Compound & System & Functional & Remark & C_Q(¹¹⁵In) [MHz] & Quadrupole asymmetry parameter η \\
\hline
low-density non-crystalline InGaZnO$_4$ (mass density 5.53 g/cm³) & In atom (neighbours O at 2.09, 2.15, 2.17, 2.19, 2.20 and 2.49 Å; nearest metal In at 3.25 Å; 2.77 Å from the defect) at interstitial H (charge +1; as a hydroxyl; nearest metals In at 2.6 Å, Zn at 2.7 Å, In at 2.8 Å, Ga at 3.0 Å and In at 3.1 Å) & r2SCAN & such values missed their lab check, which had only other elements; a learned potential made the glass; the sign means little, as η is near 1 & -199 & 0.99 \\